Calculated properties

Crystal, Symmetry, Theory, Result
Cu2Ti, No. 63, r²SCAN, average vibrational frequency of the titanium atoms 222 cm-1; average vibrational frequency of the copper atoms 164 cm-1
MoSrF7, No. 4, r²SCAN+U, average vibrational frequency of the strontium atoms 123 cm-1; average vibrational frequency of the molybdenum atoms 292 cm-1; average vibrational frequency of the fluorine atoms 311 cm-1
Ag2BeSnTe4, I-42m, r²SCAN+rVV10, phonon band centre 138 cm-1; Debye temperature from the first moment of the phonon density of states 266 K; width of the widest forbidden frequency range between phonon bands 192 cm-1; phonon zero-point energy EZP 25.8 meV per atom; mass-specific isochoric heat capacity at 298 K 0.221 J/(g K)
ZnMnGeO4, Pnma, r²SCAN+U, average vibrational frequency of the zinc atoms 166 cm-1; average vibrational frequency of the manganese atoms 187 cm-1; average vibrational frequency of the germanium atoms 293 cm-1; average vibrational frequency of the oxygen atoms 440 cm-1
beta-GaCo, -, r²SCAN, average vibrational frequency of the cobalt atoms 197 cm-1; average vibrational frequency of the gallium atoms 191 cm-1
ordered BaTe0.75Se0.25, No. 65, r²SCAN+rVV10, average vibrational frequency of the barium atoms 82 cm-1; average vibrational frequency of the tellurium atoms 85 cm-1; average vibrational frequency of the selenium atoms 97 cm-1
SrAgS2O8, No. 2, r²SCAN, average vibrational frequency of the silver atoms 130 cm-1; average vibrational frequency of the strontium atoms 99 cm-1; average vibrational frequency of the sulfur atoms 661 cm-1; average vibrational frequency of the oxygen atoms 494 cm-1
CaO3, No. 41, r²SCAN, average vibrational frequency of the calcium atoms 216 cm-1; average vibrational frequency of the oxygen atoms 412 cm-1